Computed values

We ran DFT (r2SCAN) on SnSi₄CGe₄ (Cm) ((001) in-plane biaxial strain of +1.6%) and found that its a is 13.01 Å, its cell parameter along the b axis is 3.855 Å, its cell parameter along the c axis is 9.369 Å, its theoretical density is 4.373 g/cm^3, its average nearest-neighbour interatomic distance is 2.252 Å and its min. Sn–1NN distance is 2.259 Å.